{"formula": "PbRuO3", "sg": "Pnma, no. 62", "case": "P = 2 GPa", "xc": "PBEsol", "net magnetization [μ_B/atom]": 0.17}
{"formula": "Ti2FeCo", "sg": "P4/mmm, no. 123", "case": "using the Ti2FeIr cell parameters", "xc": "mBEEF", "remark": "doubtful", "net magnetization [μ_B/atom]": 0.26}
{"formula": "FeAlSn", "sg": "I4mm, no. 107", "case": "+2.25% (001) biaxial strain, out-of-plane dimension fixed", "xc": "PBEsol", "net magnetization [μ_B/atom]": 0.33}
{"formula": "Fe4CoNi15", "sg": "P4/mmm, no. 123", "xc": "HSE06", "net magnetization [μ_B/atom]": 1.40}